| formula | functional | remark | result |
|---|---|---|---|
| post-perovskite CaPtO3 (010)/cubic ZrO2 (111) interface | r2SCAN+rVV10 | - | work of separation W_sep 1.59 J m-2; minimum distance across the interface d_min 2.05 angstrom; interface dipole barrier 1.92 eV |
| orthorhombic SrRuO3 (010)/tetragonal BaMoO4 (001) interface | r2SCAN+rVV10 | this method failed a lab check: work of separation | work of separation W_sep 1.53 J m-2 |
| interface between Sb (0001) and HfGeO4 (112) | r2SCAN+rVV10 | - | interfacial separation 1.71 angstrom |
| interface between Sn (100) and Ta2O5 (110) | r2SCAN+rVV10 | this method failed a lab check: a work of adhesion's change between two substrates | work of separation W_sep 0.63 J m-2; adhesion energy Wad (capped at twice the metal's surface energy) 0.63 J m-2; contact angle (CA) 87 degrees |